Calculated properties

Ce2HS2F (P-6m2) by r²SCAN → shortest Ce–F distance 2.35 Å, shortest Ce–H distance 2.35 Å, shortest Ce–S distance 3.00 Å
NiAgZn2 (P4/mmm) by r²SCAN → Ni 3d orbital occupancy per atom 9.1, barycentre of the filled part of the Ni 3d band referenced to the Fermi energy -1.93 eV, Ag 4d orbital occupancy per atom 9.9, barycentre of the filled part of the Ag 4d band referenced to the Fermi energy -5.42 eV, Zn 3d orbital occupancy per atom 10, barycentre of the filled part of the Zn 3d band referenced to the Fermi energy -7.63 eV
Nb2CTeSe (P3m1) by r²SCAN+rVV10 → L* (CIELAB colour) 71, CIELAB red-green coordinate a* 6, b* -4, C* value in CIELAB color space 7
La2NiSe (Cmcm) by r²SCAN+rVV10 → electric field gradient V_zz at Ni 4.57 ×10²¹ V/m², electric field gradient asymmetry η at the nickel nucleus 0.32, magnitude of the Ni quadrupole coupling constant 17.9 MHz, highest Ni NQR frequency 9.11 MHz, electric field gradient V_zz at Se -1.39 ×10²¹ V/m², electric field gradient asymmetry η at the selenium nucleus 0.87
Ba4Al5 (P63/mmc) by r²SCAN (remark: metallic, and in good metals electrons carry most of the heat) → ratio of bulk modulus to shear modulus 1.31, longitudinal sound velocity 3.88 km s⁻¹, transverse speed of sound 2.39 km s⁻¹, Debye sound velocity v_D 2.63 km s⁻¹, Debye temperature T_D 247 K, amorphous limit of the lattice thermal conductivity 0.48 W/m-K
Sr2Cu2In (Cmmm) by r²SCAN → electric field gradient V_zz at Sr -2.35 ×10²¹ V/m², electric field gradient asymmetry η at the strontium nucleus 0.50, magnitude of the Sr quadrupole coupling constant 17.3 MHz, highest Sr NQR frequency 2.83 MHz, electric field gradient V_zz at Cu 5.13 ×10²¹ V/m², electric field gradient asymmetry η at the copper nucleus 0.24
MgCr2Sb2(PO4)4 (P-1) by r²SCAN+U → average Bader volume of Mg 5.0 Å³, average Bader volume of Cr 12.2 Å³, average Bader volume of Sb 19.5 Å³, average Bader volume of P 2.8 Å³, average Bader volume of O 15.8 Å³
NdNiAl (P-62m) by r²SCAN → formation enthalpy -0.51 eV per atom
TaMn4Ir (F-43m) by r²SCAN → magnetization M 0.00 μB/atom
SrCo(CO3)2 (P-1) by r²SCAN+U → m_h* (8° from b) 2.4 m0, hole effective mass at 22° from [110] 3.5 m0, m_h* (⊥ ab plane) 28 m0
La2Th (I4/mmm) by r²SCAN → Re(ε) at 633 nm -20, optical dielectric constant (imaginary part, 633 nm) 27
Cs2CaCl3F (Immm) by r²SCAN+rVV10 → shortest Ca–F distance 2.22 Å, shortest Ca–Cl distance 2.73 Å, shortest Cs–Cl distance 3.44 Å